SrLaMnTiO6 (space group P2/c) by r2SCAN+U -> net spin moment 0.40 μ_B/atom
PuLaO2I2 (space group P4mm) by r2SCAN+rVV10 -> net spin moment 0.00 μ_B/atom
PuYRb2O6 (space group Fm-3m) by DFT (r2SCAN) -> net spin moment 0.00 μ_B/atom
NiTeSe2 (space group P1) by DFT (r2SCAN) -> net spin moment 0.00 μ_B/atom